Computed values

Q: What does r2SCAN+rVV10 give for single Ga atom on freestanding monolayer 1H-WSe2 with an O_Se substitutional defect in the upper face (at the transition state for passing through)?
A: The energy penalty for distorting the sheet is 5.64 eV.